First-principles data

We ran r2SCAN on La2Rh4AuAs3 (lanthanum rhodium gold arsenide) in P-4m2, no. 115 and found that its R(450 nm) is 48 %, its R(550 nm) is 46 %, its R(633 nm) is 49 % and its R(650 nm) is 49 %.